Calculated properties

At the rev-vdW-DF2 level, Ni(dmap) adsorbed on Ni/Si-terminated NiSi(111) precovered with 10.4 O per nm² (1.16 nm² cell, dmap: 1-dimethylamino-2-propoxide) (remark: the surface itself rearranges; the layer rearranges into a lower form than its reference; the layer has a lower arrangement that the search missed; the search may have missed a lower arrangement of the layer; may include a further rebuilding of the surface) shows a shortest Ni–Si bond length between adsorbate and surface of 2.21 Å, a shortest Ni-Ni bond length at the adsorbate/surface interface of 2.45 Å, a shortest O–Si bond length between adsorbate and surface of 1.71 Å, a shortest O–Ni bond length between adsorbate and surface of 2.16 Å, a longest C-C bond length in the adsorbate of 1.54 Å and a d_C–O of the adsorbed species of 1.45 Å.